MgY₂Rh₂ (Immm, No. 71), under 6 GPa; r²SCAN+SOC; V/N 19.7 Å^3/atom
ordered MgSiAs₁.₅P₀.₅ (C2, No. 5); HSE06; theoretical bandgap 1.86 eV
Sc₃Li₂Zn (P4/mmm, No. 123); r2SCAN; K0 46 GPa
Cd₃HgZn₃Se₇ (R3m, No. 160); PET-MAD-S 1.6 (machine-learned potential) (remark: without LO-TO splitting); highest Γ-point phonon frequency 233 cm^-1